Simulation summary

1. aqueous [CuBr(H2O)3], distorted tetrahedral, singlet: B3LYP-D4/C-PCM with no outer waters bond length from Cu to Br 2.358 Å, shortest bond length from Cu to water 2.218 Å, longest bond length from Cu to water 2.244 Å
2. gaseous Me2SO, name: dimethyl sulfoxide: ωB97M-V without VV10//ωB97X-D3(BJ) (remark: not checked against measurements) mean static electronic polarizability 7.86 Å³
3. GaN:Mg,Ti (8.33 and 8.33 cat%, respectively), layered hexagonal structure with the layers fixed flat, zero stress, one Ga₄₀Mg₄Ti₄N₄₈ special quasirandom structure (SQS): r2SCAN+rVV10 mean Bader charge of Ga 1.70 e, mean Bader charge of Mg 1.71 e, mean Bader charge of Ti 2.07 e, mean Bader charge of N -1.73 e
4. fluorinated β-Ga₂O₃ (010) surface with an F coverage of 11.6 nm⁻², ligand transfer F* + Hhfac → hfac* + HF, which hands hfac to a top Ga atom (originally bonded to 3 F and 2 O), 1.37 nm² surface cell: r2SCAN+rVV10 (remark: the surface is metastable, as it has a lower form) zero-point correction to the activation barrier (from the adsorbed state) -0.08 eV, zero-point correction to the transition-state energy (relative to the separated reactants) -0.06 eV, zero-point correction to the adsorption energy before reaction 0.02 eV, zero-point correction to the reaction energy (from the separated reactants to the separated products) -0.10 eV
5. gas-phase reaction TaCl₅ + N₂H₄ → Ta(NH₂NH)Cl₄ + HCl: r2SCAN-D4//ωB97X-D3(BJ) (remark: the same calculation in ωB97M-V missed its lab check on transition metals' reaction enthalpies) reaction enthalpy at 298 K -20.7 kJ/mol
6. a 6-atom Sn cluster on bare β-Mo2N(001), lowest form found, unreacted with the surface: RPBE (remark: the same calculation in r2SCAN+rVV10 missed its lab check) binding energy per atom against isolated adatoms (positive if bound) -0.14 eV, energy to detach one atom as an isolated adatom -0.49 eV, binding energy per atom against free atoms (positive if bound) 3.37 eV, energy to split into adsorbed clusters of 4 and 2 atoms 0.00 eV, energy to split into adsorbed clusters of 3 and 3 atoms -0.18 eV
7. low-density a-InGaZnO₄ model with ρ = 5.53 g·cm⁻³, O atom (bonded to 2 In, 1 Ga and 1 Zn; 3.94 Å from the defect) at an O vacancy holding one H (charge -1; as H on metal; the missing O was bonded to 2 In and 1 Zn; nearest metals In at 2.0 Å, In at 2.1 Å, Zn at 2.7 Å, Zn at 3.5 Å and In at 3.6 Å): HSE06 on r2SCAN geometries (remark: such values missed their lab check; a learned potential made the glass; it may ionize in a larger cell; metals trap two of the electrons, and in HSE06 such forms are almost never as stable as charge +1; the sign means little, as η is near 1) quadrupole coupling C_Q of ¹⁷O 2.67 MHz
8. Li2AgSn2 in I41/amd, r2SCAN structure: LAK + Boltzmann transport with a constant mean free path (remark: the same calculation in r2SCAN missed its lab check) apparent carrier density from the size of the mean Hall coefficient at 295 K 0.843 ×10²² cm⁻³, Hall mobility at 295 K per nm of mean free path 3.33 cm²/(V s)